Formula	System	Theory	Remark	Result
RuCp2 adsorbed on Ru(0001) precovered with 3.8 NH per nm²	1.59 nm² cell	r²SCAN+rVV10//rev-vdW-DF2	the same calculation in rev-vdW-DF2 missed its lab check on clean surfaces; it binds differently on the clean surface	ΔΔE_ads vs. clean surface (positive = weaker binding) 0.57 eV
a-InGaZnO4 (low density, 5.53 g/cc)	Ga atom (bonded to 4 O at 1.83 to 1.90 Å) (the highest in coupling of 4 such), defect-free, quenched sample 2	DFT-r2SCAN	such values missed their lab check; a learned potential made the glass	⁷¹Ga quadrupole coupling constant (C_Q) 23.1 MHz; EFG asymmetry parameter η 0.37
the gas-phase dissociative electron attachment e⁻ + GeMe3(Me-amd) → GeMe3⁻ + Me-amd	Me-amd: N,N'-dimethylacetamidinato	r²SCAN-D4//ωB97X-D3(BJ)	not checked against measurements	thermodynamic energy threshold E_thr at 0 K 1.97 eV
geminal-silanol-terminated α-quartz SiO2(0001) (9.7 OH nm⁻²)	etch step (*O)SiF3 + NH3(g) → *OH + SiF3(NH2)(g) (NH3 breaking the last Si-O back bond; once the site has reacted with 1 HF), 1.44 nm² cell	HSE06-D3(BJ)//r²SCAN+rVV10 with a CCSD(T) cluster correction	not checked against measurements	adsorption energy ΔE_ads of the unreacted species (more negative = more strongly bound) -0.76 eV; ΔE (separated reactants → separated products) 0.88 eV; adsorbed product complex energy with respect to the isolated reactants 0.07 eV
amorphous Si3N4 surface with 4.3 NH2 nm⁻² and 4.3 NH nm⁻²	reaction [C4H10O3Si]H* + HfCl4 → [C4H10O3Si]HfCl3* + HCl at a full inhibitor layer of butyltrihydroxysilane (bound by Si(nBu)(OH)3 + NH2* → SiC4H11O3* + NH3; 3.4 per nm²), less one molecule per cell,, 1.16 nm² cell, gas at 10 Pa	transition-state theory on optB88-vdW//r²SCAN+rVV10	not checked against measurements; its edge-sharing tetrahedra may be unusually reactive; one patch of a glass that a learned potential made; the reference layer relaxed to a lower form; the slab has a lower form; with estimated vibrations	E_a,des of the gaseous product at 250 °C (Arrhenius) 0.33 eV; log10 of the desorption rate constant of the gaseous product in s⁻¹ at 250 °C 12.6
amorphous In-Ga-Zn-O (In:Ga:Zn = 1:3:6)	O atom (bonded to 1 Ga and 2 Zn; 3.35 Å from the defect) at interstitial H (charge -1; as a hydroxyl; nearest metals Zn at 2.3 Å, Zn at 2.4 Å, Ga at 2.4 Å, Zn at 2.7 Å and Zn at 2.9 Å)	DFT-r2SCAN	such values missed their lab check; a learned potential made the glass; metals trap two of the electrons, and in HSE06 such forms are almost never as stable as charge +1	¹⁷O quadrupolar coupling constant C_Q 4.71 MHz; EFG asymmetry parameter η 0.87
Br2 on Si0.5Ge0.5(100)-(2×1):H, one H on every dimer atom	coverage 0.82 per nm², reacted: split into Br (on Ge) and Br (on Si), 1 Br-Br bond opened	RPBE-D3//r²SCAN+rVV10	not checked against measurements; one random arrangement of the alloy; other products may be lower	reactive adsorption energy from the gas (negative if exothermic) -2.57 eV
Si(100) 2×1 with both atoms of every dimer bearing one H, and Br in place of 0.8 H per nm²	reaction H(surface) + HBr(g) → Br(surface) + H2(g), 1.18 nm² cell	RPBE//r²SCAN+rVV10	r2SCAN+rVV10 missed its lab check on metals	average reaction energy from zero to this coverage -0.69 eV
monoclinic HfO2	Zr substitutional on Hf adjacent to an O vacancy defect, on the O site with 3 Hf neighbours at a mean 2.08 Å, net spin 1 μB at charge +1 and 0 μB at charge 0, in a metastable form at charge 0	DD-r²SCAN	such barriers missed their lab check, and real ones can be far lower	classical electron capture barrier at charge +1 from the configuration coordinate diagram 0.29 eV; Marcus electron-capture barrier, q = +1 0.22 eV
wurtzite Al0.67Sc0.33N with Ti on 2.08% of the cation sites and C on 2.08% of the anion sites	stress-free, one quasi-random Al31Sc16TiCN47 cell	r²SCAN+rVV10	the same calculation in HSE06 missed its lab check	theoretical energy band gap (counting any defect levels) 3.14 eV
gaseous InCl(OiPr)⁺	singlet, cation of: chloro(isopropoxo)indium	ωB97X-D3(BJ)	the ion is at best metastable	R_In–Cl 2.202 Å; R_In–O 1.898 Å; Cl-In-O bond angle 173 °
splitting of adsorbed MoOCl2 into adsorbed MoOCl and one chlorine adatom on the silicon-terminated (10-11) plane of hexagonal MoSi2	-	harmonic transition-state theory on r²SCAN+rVV10//rev-vdW-DF2	the same calculation in rev-vdW-DF2 missed its lab check on barriers	log10 of the forward rate coefficient in s⁻¹ at 200 °C 4.3; log10 of the forward rate coefficient in s⁻¹ at 300 °C 5.8; log10 of the forward rate coefficient in s⁻¹ at 400 °C 6.8; log10 of the reverse rate constant in s⁻¹ at 300 °C, per site at unit coverages 5.2
Sn segregant at the Σ3 (112)[1-10] STGB in bcc Mo	one solute atom per 0.73 nm²	DFT-r2SCAN	this method missed its lab check	solute binding energy at the most stable site relative to a substitutional site in bulk Mo, negative if bound -0.26 eV
sapphire (Al2O3)	C substitutional on O, charge +3, spin 1/2, about C1 symmetry, nucleus: Al with 5 O at 1.76 to 2.07 Å and 1 C at 2.16 Å, 2.16 Å from the atom with the most spin	DFT-HSE06	the isotropic part lacks core polarization	²⁷Al principal hyperfine constant A_ii (smallest in magnitude) 27.2 MHz; intermediate-magnitude principal value of the ²⁷Al hyperfine tensor 27.8 MHz; largest-magnitude principal component of A(²⁷Al) 43.5 MHz
initially bare anatase TiO2(101), after replacing 2.6 O per nm² by 2 F each	reaction O(surface) + F2(g) → 2 F(surface) + 1/2 O2(g), 1.16 nm² cell	RPBE//r²SCAN+rVV10	not checked against measurements	average reaction energy from zero to this coverage -4.09 eV
vanadium on Mo's site beside O on S's site in free-standing monolayer 2H-MoS2	-	DFT-HSE06	-	charge state with the lowest formation energy at midgap E_F -1 e; stable charge state, max. 0.00 e; minimum stable charge state -1 e
gaseous SiMe(OH)	name: hydroxo(methyl)silicon	ωB97M-V without VV10//ωB97X-D3(BJ)	not checked against measurements	static electronic polarizability (α_xx + α_yy + α_zz)/3 7.65 Å3
gas-phase reaction TiCp2(NEtMe)2 → TiCp2(NEtMe) + NEtMe	-	a collision-limit estimate on r²SCAN-D4//PBE0-D3(BJ)	not checked against measurements	upper limit of log10 k∞ (k∞ in s⁻¹) at 200 °C 1.6; upper limit of log10 k∞ (k∞ in s⁻¹) at 300 °C 5.0; upper limit of log10 k∞ (k∞ in s⁻¹) at 400 °C 7.3
surface dissociation step CH3N(CH2)CH2CH2N(CH3)CH3* + * → CH3N(CH)CH2CH2N(CH3)CH3* + H* on Al/Ni-terminated NiAl(110)	-	optB88-vdW//rev-vdW-DF2	the same calculation in rev-vdW-DF2 missed its lab check	E_TS − E_IS, with the adsorbed reactant as initial state 0.74 eV
Th segregated at the Σ9 (114)[1-10] symmetric tilt grain boundary in fcc Ir	substituting for Ir 0.9 Å from the boundary plane, one solute atom per 1.25 nm²	DFT-r2SCAN	this method missed its lab check	energy change on moving the solute from a substitutional site in bulk Ir to the segregation site -2.85 eV
bare C54-phase TiSi2(001)	surface Si atom (bonded to 2 Si and 3 Ti, and to O of the adsorbate; 0.2 Å below the adsorbate-free surface's top heavy atom) beside reacted O3 (split into 3 × O (on Si and Ti)), coverage 0.64 per nm²	r²SCAN on r²SCAN+rVV10 geometries	the thin slab distorts; the surface is metastable, as it has a lower form; other products may be lower	atoms-in-molecules (AIM) charge on Si in the ground state 0.30 e; final-state partial charge on Si from Bader analysis, including the charge of the core hole -0.37 e
*SiHF → *SiH + *F on Mo3Si(110) (Si-terminated)	-	rev-vdW-DF2	-	TS F···Si distance (bond cleavage) 1.82 Å; imaginary frequency of the transition state (magnitude, rigid slab) 122 1/cm; Q_ads^TS (Bader, net) -0.47 e; ZPE correction to E_a,fwd -0.03 eV